## Cd₁₁Ga(CN₂)₁₂(331̄) surface (space group #12)
DFT-r2SCAN results
surface energy: 0.32 J m⁻²

## CuCdAlTe₃ (space group #8)
DFT-r2SCAN results
B0: 49 GPa

## CaNb2O6 (space group Pbcn), (010) surface
DFT-r2SCAN results
H adsorption energy at an anion site: 0.81 eV

## Mg₄ZnSe₅ (space group #36)
the study of doping limits (r2SCAN, against HSE06's band edges) results
EF − EV at the p-type doping limit: 0.14 eV
CBM energy minus n-type Fermi-level pinning energy: -0.02 eV
higher of the two doping limits, each measured into the gap from its band edge: 0.14 eV

## CaPdIn₂ (space group #63)
DFT-r2SCAN results
minimum swap energy ΔE_swap over pairs of unlike atoms: 1.17 eV

## Bi₂₄NbSb₇Se₄₈ (space group #1)
r2SCAN+rVV10 results
rigidity modulus: 9 GPa
Young modulus: 25 GPa

## Sc3AlN (space group Pm-3m), (110) surface
DFT-r2SCAN results
WF: 2.69 eV

## CsSbF₆(011̄2) surface (space group #148)
DFT-r2SCAN results
surface energy: 0.14 J m⁻²

## CsBaVSe₄ (space group #11)
r2SCAN+rVV10 results
ΔEf: -1.50 eV per atom

## Te₆O₁₁Cl₂ (space group #63), missing Cl atom
the study of a defect in DD-RSH-CAM (with r2SCAN+rVV10's lattice and size correction) results
EC − ED (DD-RSH-CAM): 1.31 eV
DD-RSH-CAM acceptor transition level of the defect relative to the valence band maximum: 3.66 eV
depth of the deepest CTL from the closest band edge (DD-RSH-CAM functional): 1.31 eV

## Er₂Mg₃Ru (space group #123)
r2SCAN+rVV10 results
density ρ: 6.17 g cm⁻³
E_hull (compound itself excluded from the hull): -4 meV per atom
total density of states (TDOS) at EF: 0.41 per eV per atom

## Rb₃Na(O₂)₄ (space group #121)
r2SCAN+rVV10 results
maximum local magnetic moment: 0.32 Bohr magnetons
net magnetization: 0.00 T
E(lowest non-FM order) − E(FM): -3 meV per magnetic atom